First-principles data

Formula  Case  Method  Bond length F-Be (the shortest at the defect) [Å]
wurtzite beryllia  F at the O position, q = -1, point group Cs  HSE06 at r2SCAN's lattice  1.489